Relaxed structures from a DFT study of a Ge vacancy near the interface of SiO2 on Ge(001)

They can include metastable forms and reference structures, such as a clean host or a free molecule. Learned potentials proposed many of the starting structures, and made any amorphous part.

A periodic cell (Ge95H4O71Si30), relaxed in r2SCAN:
200
Lattice="11.3532 0 0 0 11.3532 0 -0.0758 -0.4005 28.642" pbc="T T T"
O 11.285 5.756 0.424
O 5.629 11.224 0.413
Ge 9.829 10.126 0.656
Ge 6.903 6.87 0.825
Ge 10.253 4.402 0.918
Ge 6.68 1.131 1.082
Ge 1.988 1.859 1.128
Ge 3.639 3.7 1.083
Ge 4.489 10.058 1.089
Ge 1.127 6.814 1.196
Ge 8.401 5.476 2.205
Ge 11.164 8.606 2.213
Ge 0.045 2.762 2.33
Ge 8.438 11.286 2.295
Ge 5.448 2.741 2.421
Ge 5.623 8.332 2.352
Ge 2.832 11.309 2.421
Ge 2.689 5.465 2.469
Ge 9.805 7.03 3.616
Ge 9.886 1.351 3.686
Ge 6.998 4.132 3.731
Ge 4.159 6.945 3.749
Ge 7.079 9.785 3.724
Ge 1.31 9.872 3.724
Ge 4.191 1.294 3.932
Ge 1.302 4.127 3.932
Ge 8.475 2.741 5.149
Ge 2.712 8.373 5.139
Ge 11.288 -0.031 5.185
Ge 5.564 5.54 5.193
Ge 11.206 5.629 5.19
Ge 8.46 8.373 5.155
Ge 5.652 11.188 5.2
Ge 2.746 2.72 5.33
Ge 7.006 6.973 6.543
Ge 4.155 9.783 6.54
Ge 9.879 9.826 6.534
Ge 7.066 1.297 6.557
Ge 9.882 4.149 6.632
Ge 1.353 6.937 6.642
Ge 1.283 1.391 6.739
Ge 4.114 4.188 6.717
Ge 5.626 2.71 7.983
Ge 8.407 5.56 7.976
Ge 5.58 8.373 7.954
Ge 11.284 8.419 7.984
Ge 2.75 11.21 7.98
Ge 8.46 11.221 7.972
Ge 0.03 2.953 8.313
Ge 2.563 5.43 8.312
Ge 9.876 1.32 9.323
Ge 4.178 6.955 9.346
Ge 9.859 6.963 9.349
Ge 7.011 9.789 9.323
Ge 4.194 1.268 9.351
Ge 7.032 4.128 9.414
Ge 1.343 9.818 9.423
Ge 0.075 5.377 10.489
Ge 2.697 2.753 10.635
Ge 11.259 -0.07 10.787
Ge 8.461 2.667 10.784
Ge 5.588 5.55 10.794
Ge 2.803 8.382 10.775
Ge 8.419 8.388 10.801
Ge 5.604 11.184 10.812
Ge 1.373 6.883 12.049
Ge 4.166 4.063 12.129
Ge 9.975 4.074 12.092
Ge 7.044 1.244 12.175
Ge 1.375 1.325 12.183
Ge 7.003 6.964 12.21
Ge 4.178 9.783 12.228
Ge 9.817 9.869 12.156
Ge 11.286 8.416 13.415
Ge 2.796 5.513 13.539
Ge 8.497 5.495 13.487
Ge 2.745 -0.162 13.638
Ge 5.626 2.623 13.576
Ge 8.41 -0.13 13.698
Ge 11.304 2.684 13.666
Ge 5.572 8.367 13.686
Ge 9.932 6.96 14.779
Ge 7.096 4.055 14.923
Ge 4.169 1.254 15.017
Ge 1.342 4.212 15.032
Ge 1.325 9.716 15.026
Ge 9.863 1.269 15.129
Ge 4.13 6.933 15.067
Ge 6.968 9.781 15.119
Ge 0.384 6.171 16.195
Ge 8.691 8.442 16.233
Ge 3.05 3.004 16.279
Ge 5.512 5.298 16.29
Ge 2.24 7.85 16.321
Ge 8.792 3.056 16.395
Ge 5.529 -0.122 16.521
Ge 11.015 10.883 16.465
H 9.857 4.141 16.557
O 4.278 4.154 16.847
O 9.919 9.549 16.814
O 6.612 1.001 17.351
O 8.271 7.639 17.738
O 2.455 2.341 17.821
O 6.473 5.668 17.751
O 10.866 6.061 17.753
H 2.529 8.219 17.773
O 4.595 10.421 17.818
O 8.371 2.713 18.092
O 5.7 8.072 18.113
O -0.036 -0.044 18.172
Si 6.94 7.066 18.433
Si 7.041 1.944 18.598
O 1.256 4.501 18.727
Si 5.181 9.374 18.917
O 5.888 2.991 18.983
Si 2.231 3.281 19.114
Si 0.151 5.591 19.162
O 8.97 10.596 19.318
Si 10.575 10.733 19.501
O 3.578 3.968 19.645
O 6.435 9.991 19.698
O 7.289 1.102 19.948
O 0.836 6.87 19.884
O 11.08 9.247 19.883
O 7.284 7.007 20.035
O 4.078 8.892 19.976
Si 5.081 3.753 20.131
O 10.394 4.919 20.107
Si 7.651 10.904 20.189
O 1.641 2.409 20.34
O 5.613 5.221 20.46
O 10.879 0.384 20.732
Si 0.519 8.188 20.772
Si 6.897 5.88 21.148
O 9.565 2.628 21.191
Si 9.584 4.242 21.321
O 8.076 4.791 21.281
O 1.879 8.89 21.306
Si 3.418 8.406 21.361
O 3.388 6.781 21.48
O 5.118 2.975 21.553
O 1.694 4.553 21.831
O 7.87 10.638 21.761
Si 10.46 1.449 21.866
Si 1.637 2.905 21.887
O 11.083 7.685 22.104
Si 2.686 5.696 22.47
O 0.377 2.171 22.555
O 6.498 6.396 22.643
O 4.202 9.088 22.603
O 10.316 4.6 22.726
O 2.898 2.434 22.766
Si 4.271 3.275 22.904
Si 8.197 0.059 23.144
O 9.685 0.666 23.052
O 3.891 4.839 23.148
O 7.191 1.3 23.385
O 1.782 6.577 23.487
O 4.871 0.148 23.576
Si 0.381 7.405 23.569
Si 4.367 10.008 23.928
O 5.125 2.732 24.14
O 8.331 5.345 24.14
Si 5.819 1.279 24.232
Si 9.919 5.149 24.189
Si 7.069 6.324 24.171
O 0.641 8.838 24.258
O 10.691 6.545 24.446
O 7.99 10.367 24.356
O 7.56 7.806 24.552
O 2.927 10.169 24.627
O 5.514 9.387 24.902
Si 7.116 9.244 25.122
Si 1.644 9.496 25.327
O 10.226 4.144 25.423
O 6.131 5.741 25.382
O 6.112 1.019 25.809
O 8.306 2.455 26.097
O 0.818 10.582 26.212
O 2.206 8.317 26.284
Si 9.206 3.708 26.608
H 9.633 7.873 26.683
O 7.525 9.291 26.698
Si 6.876 2.072 26.778
O 6.01 3.46 26.847
Si 6.534 4.999 26.79
O 8.166 4.937 26.942
Si 8.644 8.504 27.584
Si 0.81 10.868 27.814
Si 2.434 8.361 27.878
O 9.953 3.271 27.964
O 1.676 0.85 28.098
O 5.929 5.777 28.086
O 7.181 1.489 28.239
O 3.935 8.826 28.236
H 3.931 3.654 28.292
O 2.067 6.923 28.477
O 1.446 9.516 28.5
O 10.735 -0.309 28.551
O 8.016 7.462 28.628

A periodic cell (Ge95H4O71Si30, charge +1, net moment 1 μB), relaxed in r2SCAN:
200
Lattice="11.3532 0 0 0 11.3532 0 -0.0758 -0.4005 28.642" pbc="T T T"
O 8.103 7.878 0.006
O 11.307 5.74 0.415
O 5.636 11.222 0.398
Ge 9.836 10.128 0.632
Ge 6.91 6.867 0.814
Ge 10.262 4.396 0.902
Ge 6.692 1.126 1.061
Ge 2.002 1.855 1.111
Ge 3.653 3.699 1.066
Ge 4.499 10.05 1.064
Ge 1.136 6.812 1.182
Ge 8.412 5.476 2.186
Ge 11.164 8.607 2.189
Ge 0.052 2.753 2.309
Ge 5.632 8.332 2.336
Ge 8.442 11.278 2.278
Ge 5.461 2.733 2.397
Ge 2.847 11.3 2.395
Ge 2.7 5.465 2.451
Ge 9.807 7.036 3.595
Ge 9.894 1.343 3.668
Ge 7.015 4.126 3.704
Ge 4.169 6.943 3.731
Ge 7.087 9.781 3.712
Ge 1.319 9.867 3.695
Ge 4.209 1.28 3.904
Ge 1.309 4.123 3.903
Ge 8.474 2.724 5.127
Ge 11.21 5.631 5.141
Ge 2.733 8.384 5.113
Ge 8.466 8.376 5.146
Ge 11.286 -0.051 5.158
Ge 5.597 5.55 5.157
Ge 5.665 11.181 5.186
Ge 2.76 2.708 5.278
Ge 7.016 6.973 6.541
Ge 4.164 9.783 6.535
Ge 9.888 9.82 6.535
Ge 7.073 1.292 6.554
Ge 4.17 4.147 6.643
Ge 9.859 4.188 6.585
Ge 1.321 6.97 6.588
Ge 1.325 1.354 6.682
Ge 5.583 8.369 7.945
Ge 5.636 2.699 7.983
Ge 8.41 5.567 7.983
Ge 11.282 8.417 7.993
Ge 2.764 11.204 7.98
Ge 8.474 11.227 7.964
Ge 11.323 2.868 8.139
Ge 2.687 5.515 8.102
Ge 7.012 9.796 9.327
Ge 4.187 1.277 9.361
Ge 9.883 1.323 9.365
Ge 7.034 4.128 9.41
Ge 4.186 6.96 9.388
Ge 9.859 6.965 9.37
Ge 1.347 9.82 9.42
Ge 0.019 5.417 10.606
Ge 2.704 2.742 10.681
Ge 11.278 -0.073 10.803
Ge 8.456 2.683 10.798
Ge 5.595 5.533 10.809
Ge 2.789 8.385 10.789
Ge 8.413 8.397 10.812
Ge 5.602 11.187 10.817
Ge 9.949 4.072 12.144
Ge 1.375 6.899 12.095
Ge 7.044 1.243 12.182
Ge 1.374 1.322 12.214
Ge 4.168 4.065 12.156
Ge 6.997 6.971 12.221
Ge 4.18 9.784 12.237
Ge 9.814 9.875 12.166
Ge 11.278 8.434 13.445
Ge 8.475 5.505 13.521
Ge 5.631 2.618 13.594
Ge 2.8 5.516 13.566
Ge 2.749 -0.167 13.658
Ge 8.41 -0.123 13.711
Ge 11.3 2.683 13.694
Ge 5.569 8.37 13.701
Ge 9.926 6.966 14.796
Ge 7.087 4.053 14.946
Ge 4.171 1.254 15.032
Ge 1.34 4.214 15.049
Ge 4.129 6.941 15.091
Ge 1.325 9.725 15.052
Ge 6.968 9.786 15.129
Ge 9.855 1.274 15.151
Ge 0.378 6.174 16.212
Ge 3.045 3.003 16.296
Ge 5.506 5.301 16.308
Ge 2.234 7.854 16.343
Ge 8.689 8.448 16.251
Ge 8.788 3.063 16.419
Ge 5.531 -0.12 16.536
Ge 11.013 10.894 16.486
H 9.85 4.15 16.573
O 9.927 9.55 16.815
O 4.263 4.166 16.855
O 6.619 1.006 17.351
O 2.449 2.335 17.83
O 6.483 5.668 17.752
O 10.853 6.053 17.757
O 8.273 7.644 17.751
H 2.527 8.222 17.794
O 4.596 10.417 17.82
O 8.364 2.718 18.108
O 5.7 8.069 18.111
O -0.037 -0.032 18.184
Si 6.941 7.067 18.444
Si 7.033 1.945 18.611
O 1.248 4.497 18.72
Si 5.181 9.368 18.923
O 5.873 2.987 18.982
Si 2.22 3.278 19.124
Si 0.143 5.583 19.168
O 8.969 10.607 19.32
Si 10.574 10.736 19.514
O 3.569 3.966 19.649
O 6.439 9.985 19.696
O 0.828 6.867 19.879
O 11.077 9.245 19.874
O 7.275 1.098 19.956
O 7.282 7.006 20.043
O 4.076 8.884 19.975
Si 5.072 3.753 20.136
O 10.387 4.906 20.106
Si 7.649 10.903 20.195
O 1.627 2.409 20.348
O 5.609 5.223 20.449
O 10.881 0.379 20.748
Si 0.513 8.186 20.768
Si 6.891 5.874 21.149
O 9.559 2.619 21.2
Si 9.576 4.233 21.324
O 8.068 4.782 21.278
O 1.874 8.888 21.299
Si 3.412 8.402 21.361
O 3.381 6.778 21.482
O 5.115 2.982 21.559
O 1.688 4.553 21.834
O 7.871 10.634 21.765
Si 10.458 1.445 21.88
Si 1.631 2.905 21.897
O 11.075 7.685 22.097
Si 2.679 5.696 22.475
O 0.372 2.172 22.568
O 6.488 6.386 22.643
O 4.196 9.088 22.6
O 10.31 4.601 22.725
O 2.895 2.433 22.768
Si 4.266 3.278 22.91
Si 8.194 0.055 23.15
O 9.684 0.66 23.065
O 3.883 4.84 23.156
O 7.189 1.298 23.385
O 1.773 6.581 23.487
O 4.868 0.148 23.573
Si 0.371 7.408 23.564
Si 4.36 10.009 23.923
O 5.123 2.732 24.143
O 8.325 5.339 24.144
Si 5.815 1.279 24.228
Si 9.914 5.154 24.186
Si 7.06 6.317 24.17
O 0.628 8.844 24.25
O 10.679 6.552 24.442
O 7.981 10.362 24.361
O 7.547 7.8 24.552
O 2.919 10.174 24.62
O 5.502 9.385 24.902
Si 7.103 9.239 25.118
Si 1.636 9.499 25.313
O 10.229 4.153 25.423
O 6.125 5.732 25.383
O 6.11 1.017 25.807
O 8.305 2.461 26.085
O 0.811 10.583 26.207
O 2.197 8.318 26.272
Si 9.205 3.712 26.598
H 9.624 7.855 26.672
O 7.512 9.28 26.698
Si 6.88 2.069 26.768
Si 6.533 4.994 26.788
O 6.012 3.455 26.862
O 8.165 4.938 26.949
Si 8.64 8.496 27.569
Si 0.817 10.87 27.803
Si 2.437 8.363 27.86
O 9.949 3.266 27.958
O 1.686 0.852 28.086
O 5.93 5.78 28.084
O 7.204 1.48 28.226
O 3.943 8.819 28.216
H 3.941 3.657 28.277
O 2.073 6.926 28.47
O 1.458 9.52 28.495
O 10.751 -0.301 28.558

A periodic cell (Ge95H4O71Si30, charge +2), relaxed in r2SCAN:
200
Lattice="11.3532 0 0 0 11.3532 0 -0.0758 -0.4005 28.642" pbc="T T T"
O 8.084 7.92 0.051
O 11.299 5.712 0.418
O 5.613 11.22 0.399
Ge 9.838 10.124 0.59
Ge 6.892 6.866 0.801
Ge 10.241 4.377 0.889
Ge 6.683 1.12 1.044
Ge 3.663 3.706 1.046
Ge 2 1.862 1.089
Ge 4.484 10.041 1.055
Ge 1.124 6.799 1.159
Ge 8.393 5.475 2.202
Ge 11.146 8.596 2.182
Ge 0.043 2.737 2.319
Ge 8.441 11.259 2.263
Ge 5.458 2.737 2.401
Ge 2.701 5.453 2.45
Ge 5.62 8.317 2.356
Ge 2.824 11.303 2.405
Ge 9.803 7.019 3.592
Ge 9.875 1.329 3.655
Ge 6.996 4.124 3.728
Ge 4.149 6.939 3.735
Ge 1.303 9.848 3.668
Ge 7.077 9.783 3.701
Ge 4.191 1.296 3.898
Ge 1.298 4.122 3.896
Ge 11.277 -0.065 5.15
Ge 2.714 8.384 5.129
Ge 8.454 8.366 5.148
Ge 8.478 2.73 5.15
Ge 5.547 5.531 5.211
Ge 11.195 5.62 5.169
Ge 5.651 11.187 5.186
Ge 2.743 2.71 5.309
Ge 7.019 6.954 6.542
Ge 4.167 9.778 6.528
Ge 9.864 9.829 6.52
Ge 7.049 1.304 6.551
Ge 9.928 4.107 6.633
Ge 1.313 6.979 6.593
Ge 1.294 1.321 6.659
Ge 4.06 4.194 6.734
Ge 5.616 2.729 7.99
Ge 8.445 5.542 7.978
Ge 5.591 8.368 7.953
Ge 11.271 8.444 7.977
Ge 2.754 11.193 7.965
Ge 8.45 11.229 7.971
Ge 0.119 2.857 8.239
Ge 2.501 5.537 8.271
Ge 4.203 1.252 9.346
Ge 9.897 1.325 9.291
Ge 7.018 9.786 9.336
Ge 7.047 4.133 9.403
Ge 4.171 6.969 9.352
Ge 9.876 6.977 9.364
Ge 1.35 9.82 9.417
Ge 0.129 5.54 10.614
Ge 11.249 -0.082 10.785
Ge 2.786 2.594 10.822
Ge 8.499 2.681 10.779
Ge 5.603 5.565 10.793
Ge 2.831 8.423 10.799
Ge 8.427 8.396 10.816
Ge 5.634 11.192 10.826
Ge 10.019 4.088 12.086
Ge 1.421 6.984 12.145
Ge 7.071 1.267 12.179
Ge 4.183 4.115 12.16
Ge 7.013 6.973 12.225
Ge 9.815 9.881 12.179
Ge 1.325 1.263 12.258
Ge 4.214 9.803 12.252
Ge 8.525 5.51 13.49
Ge 11.292 8.474 13.484
Ge 5.645 2.633 13.59
Ge 2.811 5.545 13.588
Ge 2.774 -0.168 13.685
Ge 8.419 -0.11 13.72
Ge 11.311 2.707 13.705
Ge 5.594 8.378 13.713
Ge 9.942 6.976 14.8
Ge 7.117 4.073 14.929
Ge 4.191 1.272 15.039
Ge 1.361 4.226 15.061
Ge 4.151 6.958 15.107
Ge 1.348 9.743 15.093
Ge 6.989 9.798 15.14
Ge 9.862 1.294 15.154
Ge 0.386 6.178 16.221
Ge 3.073 3.02 16.306
Ge 5.538 5.319 16.308
Ge 8.71 8.46 16.261
Ge 8.797 3.079 16.43
Ge 2.247 7.853 16.369
Ge 5.545 -0.115 16.541
Ge 11.031 10.926 16.507
H 9.86 4.165 16.586
O 9.972 9.552 16.791
O 4.299 4.179 16.852
O 6.629 1.016 17.346
O 6.538 5.682 17.733
O 2.463 2.344 17.826
O 10.849 6.048 17.753
O 8.301 7.679 17.77
H 2.547 8.209 17.821
O 4.604 10.413 17.81
O 8.363 2.73 18.111
O 5.719 8.071 18.107
O -0.044 -0.003 18.203
Si 6.968 7.082 18.448
Si 7.033 1.952 18.614
O 1.252 4.501 18.707
Si 5.187 9.366 18.921
O 5.869 2.992 18.976
Si 2.219 3.282 19.125
Si 0.142 5.579 19.168
O 8.966 10.611 19.316
Si 10.569 10.74 19.526
O 3.567 3.966 19.653
O 6.435 9.991 19.701
O 0.823 6.867 19.872
O 11.077 9.245 19.858
O 7.274 1.103 19.955
O 7.303 7.013 20.045
O 4.071 8.875 19.957
Si 5.075 3.764 20.131
O 10.387 4.894 20.1
Si 7.649 10.908 20.198
O 1.613 2.412 20.339
O 5.614 5.24 20.416
O 10.876 0.366 20.77
Si 0.508 8.187 20.759
Si 6.894 5.873 21.138
O 9.559 2.611 21.203
Si 9.573 4.225 21.319
O 8.065 4.774 21.267
Si 3.408 8.398 21.347
O 1.871 8.887 21.287
O 3.375 6.775 21.473
O 5.134 3.008 21.56
O 1.682 4.553 21.829
O 7.879 10.642 21.766
Si 10.459 1.444 21.895
Si 1.629 2.906 21.891
O 11.067 7.688 22.086
Si 2.671 5.698 22.47
O 0.376 2.173 22.572
O 6.482 6.376 22.632
O 4.196 9.089 22.581
O 2.904 2.434 22.745
O 10.304 4.601 22.72
Si 4.267 3.287 22.904
O 9.682 0.667 23.084
Si 8.194 0.06 23.154
O 3.875 4.846 23.157
O 7.185 1.3 23.387
O 1.764 6.585 23.479
O 4.862 0.15 23.557
Si 0.36 7.409 23.553
Si 4.354 10.011 23.902
O 5.117 2.735 24.141
O 8.317 5.334 24.144
Si 5.805 1.28 24.218
Si 9.908 5.154 24.179
Si 7.053 6.313 24.156
O 0.615 8.843 24.244
O 10.669 6.554 24.435
O 7.974 10.363 24.362
O 7.537 7.797 24.537
O 2.911 10.177 24.598
O 5.49 9.386 24.889
Si 7.089 9.235 25.101
Si 1.632 9.501 25.293
O 10.221 4.156 25.422
O 6.117 5.731 25.372
O 6.091 1.017 25.802
O 8.286 2.465 26.076
O 0.81 10.582 26.195
O 2.203 8.324 26.256
Si 9.191 3.712 26.586
H 9.581 7.787 26.667
O 7.492 9.262 26.688
Si 6.862 2.071 26.755
Si 6.524 4.995 26.773
O 5.998 3.458 26.864
O 8.155 4.939 26.953
Si 8.618 8.476 27.549
Si 2.431 8.355 27.842
Si 0.823 10.868 27.787
O 9.929 3.252 27.95
O 1.692 0.853 28.072
O 5.922 5.793 28.069
O 7.187 1.479 28.217
O 3.941 8.785 28.225
H 3.951 3.664 28.258
O 2.041 6.918 28.442
O 1.467 9.523 28.484
O 10.761 -0.299 28.556

A periodic cell (Ge95H4O71Si30, charge +2), relaxed in r2SCAN:
200
Lattice="11.3532 0 0 0 11.3532 0 -0.0758 -0.4005 28.642" pbc="T T T"
O 8.097 7.91 0.038
O 11.343 5.688 0.397
O 5.627 11.213 0.366
Ge 9.846 10.122 0.576
Ge 6.904 6.856 0.787
Ge 10.265 4.37 0.871
Ge 6.709 1.103 1.013
Ge 3.676 3.694 1.026
Ge 4.504 10.025 1.016
Ge 2.017 1.844 1.077
Ge 1.145 6.795 1.145
Ge 8.411 5.474 2.169
Ge 11.154 8.602 2.15
Ge 0.054 2.721 2.295
Ge 5.637 8.316 2.334
Ge 8.45 11.245 2.255
Ge 5.484 2.722 2.352
Ge 2.724 5.454 2.427
Ge 2.851 11.273 2.363
Ge 9.792 7.049 3.544
Ge 9.888 1.319 3.639
Ge 1.322 9.841 3.648
Ge 7.019 4.114 3.668
Ge 4.171 6.939 3.717
Ge 7.089 9.77 3.697
Ge 4.242 1.248 3.838
Ge 1.308 4.12 3.857
Ge 8.464 2.71 5.107
Ge 5.61 5.538 5.149
Ge 11.184 5.653 5.067
Ge 2.736 8.387 5.111
Ge 11.292 11.271 5.132
Ge 2.798 2.672 5.196
Ge 8.466 8.374 5.157
Ge 5.677 11.167 5.192
Ge 9.861 4.191 6.503
Ge 1.297 6.968 6.522
Ge 7.022 6.962 6.549
Ge 4.172 9.779 6.545
Ge 9.894 9.818 6.541
Ge 1.353 1.32 6.58
Ge 7.075 1.289 6.562
Ge 4.169 4.126 6.579
Ge 0.193 3.045 7.932
Ge 8.537 -0.071 7.995
Ge 5.613 2.701 7.989
Ge 2.46 5.291 7.958
Ge 8.451 5.552 7.986
Ge 5.539 8.309 7.979
Ge 11.296 8.397 7.998
Ge 2.774 11.232 7.987
Ge 10.033 1.472 9.299
Ge 4.042 6.819 9.326
Ge 7.016 9.8 9.344
Ge 4.106 1.371 9.424
Ge 7.034 4.135 9.387
Ge 9.939 6.898 9.418
Ge 1.353 9.83 9.402
Ge 5.592 -0.129 10.813
Ge 11.302 -0.023 10.805
Ge 8.504 2.71 10.789
Ge 2.604 2.87 10.798
Ge 0.079 5.432 10.833
Ge 5.568 5.529 10.811
Ge 2.792 8.369 10.792
Ge 8.444 8.389 10.817
Ge 7.074 1.262 12.169
Ge 4.198 4.072 12.217
Ge 9.928 4.073 12.225
Ge 1.405 6.975 12.209
Ge 6.989 6.978 12.215
Ge 4.195 9.786 12.234
Ge 9.832 9.907 12.162
Ge 1.383 1.319 12.276
Ge 11.294 8.51 13.514
Ge 5.672 2.637 13.625
Ge 2.837 5.539 13.63
Ge 8.457 5.527 13.565
Ge 2.767 -0.163 13.692
Ge 8.421 -0.106 13.725
Ge 5.583 8.382 13.721
Ge 11.299 2.678 13.754
Ge 9.928 7.001 14.813
Ge 4.205 1.266 15.05
Ge 7.108 4.058 14.998
Ge 1.348 4.225 15.074
Ge 4.148 6.969 15.136
Ge 1.358 9.763 15.124
Ge 6.988 9.802 15.148
Ge 9.846 1.284 15.188
Ge 0.376 6.183 16.228
Ge 3.056 3.01 16.323
Ge 8.71 8.471 16.29
Ge 5.515 5.305 16.354
Ge 2.234 7.861 16.395
Ge 8.809 3.083 16.487
Ge 11.029 10.93 16.544
Ge 5.55 -0.11 16.56
H 9.899 4.139 16.644
O 9.978 9.551 16.833
O 4.245 4.199 16.891
O 6.653 1.004 17.369
O 2.447 2.328 17.841
O 6.526 5.674 17.768
O 10.838 6.052 17.761
O 8.291 7.676 17.789
O 4.611 10.415 17.829
H 2.523 8.203 17.853
O 5.71 8.065 18.126
O -0.047 0.014 18.236
O 8.361 2.733 18.164
Si 6.961 7.078 18.47
Si 7.027 1.944 18.643
O 1.232 4.487 18.715
Si 5.186 9.364 18.937
O 5.846 2.975 18.981
Si 2.201 3.27 19.138
Si 0.128 5.572 19.172
O 8.963 10.624 19.337
Si 10.566 10.742 19.551
O 3.548 3.954 19.67
O 6.439 9.977 19.72
O 0.816 6.857 19.878
O 11.071 9.241 19.858
O 7.252 1.097 19.988
O 4.064 8.878 19.968
Si 5.059 3.754 20.139
O 10.366 4.891 20.099
O 7.296 7.006 20.066
Si 7.643 10.903 20.219
O 1.593 2.406 20.357
O 5.602 5.229 20.419
O 10.879 0.35 20.808
Si 0.499 8.18 20.759
Si 6.882 5.857 21.147
O 9.56 2.602 21.215
Si 9.562 4.217 21.322
O 8.048 4.753 21.276
O 1.861 8.879 21.293
Si 3.399 8.394 21.354
O 3.37 6.77 21.476
O 5.125 3.004 21.571
O 1.672 4.551 21.84
O 7.881 10.63 21.785
Si 10.456 1.439 21.919
Si 1.618 2.904 21.906
O 11.053 7.683 22.083
Si 2.664 5.697 22.476
O 0.369 2.174 22.598
O 6.466 6.359 22.64
O 4.186 9.083 22.59
O 10.297 4.606 22.717
O 2.896 2.433 22.757
Si 4.259 3.287 22.913
O 9.676 0.667 23.109
Si 8.189 0.057 23.169
O 3.865 4.845 23.167
O 7.18 1.3 23.384
O 4.858 0.151 23.55
O 1.757 6.59 23.479
Si 0.352 7.413 23.548
Si 4.342 10.017 23.902
O 5.111 2.735 24.149
O 8.315 5.341 24.149
Si 5.8 1.279 24.215
Si 9.905 5.161 24.176
Si 7.041 6.305 24.161
O 0.603 8.854 24.228
O 10.663 6.561 24.435
O 7.96 10.362 24.378
O 7.506 7.795 24.543
O 2.896 10.195 24.588
O 5.47 9.394 24.9
Si 7.068 9.235 25.109
Si 1.62 9.509 25.276
O 10.227 4.162 25.416
O 6.109 5.707 25.373
O 6.094 1.009 25.796
O 8.293 2.467 26.05
O 2.194 8.328 26.233
O 0.796 10.586 26.182
Si 9.195 3.711 26.573
H 9.575 7.802 26.642
Si 6.881 2.056 26.743
O 7.474 9.258 26.696
Si 6.524 4.979 26.774
O 6.012 3.438 26.881
O 8.157 4.934 26.95
Si 8.616 8.478 27.539
Si 2.437 8.357 27.816
Si 0.825 10.871 27.772
O 9.932 3.247 27.936
O 1.697 0.854 28.055
O 5.921 5.785 28.063
O 7.239 1.442 28.187
H 3.942 3.656 28.234
O 3.953 8.777 28.184
O 2.047 6.924 28.422
O 10.768 -0.296 28.548
O 1.479 9.527 28.464
